- diamond cubic Si (Fd-3m), Au(Si)-Cr(i) associate, μ_tot(q = +1) = 2 μB, μ_tot(q = 0) = 3 μB: DD-r²SCAN (remark: may be a broken-symmetry spin state) mass-weighted lattice relaxation ΔQ between the +1 and 0 charge states 0.89 amu^½ Å, peak atomic displacement for the +1/0 charge-state pair 0.04 angstrom
- monoclinic HfO2, N(O)-V(O) associate, at O sites with 4 Hf neighbors (average 2.20 Å) and 3 Hf neighbors (average 2.08 Å), spin moment 1 μB in the 0 charge state and 0 μB in the -1 charge state, with the -1 charge state in a metastable structure: r2SCAN mass-weighted lattice relaxation ΔQ between the 0 and -1 charge states 3.19 amu^½ Å, peak atomic displacement for the 0/-1 charge-state pair 0.15 angstrom
- w-AlN, Zn(Al)-V(N) associate, μ_tot(q = -1) = 1 μB, μ_tot(q = -2) = 0 μB: HISS mass-weighted lattice relaxation ΔQ between the -1 and -2 charge states 1.75 amu^½ Å, peak atomic displacement for the -1/-2 charge-state pair 0.15 angstrom
- 4H-SiC (P63mc), B on C's site next to Mg on Si's site, on the hexagonal site of C and the hexagonal site of Si, net spin 0 μB at charge +3 and 1 μB at charge +2, in a metastable form at charge +2: HISS (remark: it has rearranged away from the named sites; the same atoms are lower as another defect; one charge is never the lowest (negative U)) mass-weighted lattice relaxation ΔQ between the +3 and +2 charge states 1.35 amu^½ Å, peak atomic displacement for the +3/+2 charge-state pair 0.13 angstrom